r2SCAN+rVV10 predicts that isopropanol adsorbed on methylated amorphous SiO2 (a model of SiOCH), with 2.8 Si-CH3 and 1.4 OH per nm² (1.45 nm² cell) (remark: one patch of a glass that a learned potential made; the slab may have a lower form) has an adsorption-induced change in cell dipole moment, positive with the positive end outward of 0.04 e Å, a ΔZPE for adsorption of 0.06 eV and a harmonic-limit adsorption entropy at 250 °C, 1 bar of -167 J/(mol K).